Simulation summary

Crystal; Space group; Theory; Result
Al₅Mo; No. 155; MACE-MPA-0 (machine-learned potential); "G_H 76.74 GPa; polycrystalline Young's modulus (Hill) 195.0 GPa; single-crystal elastic constant C11 231.9 GPa; single-crystal elastic constant C12 88.21 GPa; single-crystal elastic constant C13 87.75 GPa; single-crystal elastic constant C33 290.8 GPa"
GdO₃Ti; No. 194; DFT-PBEsol; E_f -3.3 eV atom⁻¹